Computed values

* cubic KF (#221), point defect Br_F, 1 in 16: DD-r2SCANH calculated largest spacing between adjacent energy levels near the Fermi level 10.18 eV, calculated electronic gap between occupied and empty levels 10.18 eV [measured: undoped KF (rocksalt, Fm-3m): band gap 10.7 eV]
* monoclinic Ca2NbN3 (#15), (110)-oriented surface, 10.8 Å film: PET-OMat-S (machine-learned potential) surface formation energy 1.12 J/m^2
* monoclinic Hf4SnS10 (#12), ultrathin sheet, 1 layer: HSE06+D3 calculated bandgap energy 1.91 eV
* orthorhombic InAu3Sn (#59), (001)-oriented surface, 9.8 Å film: GAM density of electronic states g(E) within roughly 0.2 eV on either side of the Fermi level 0.332 states/eV per atom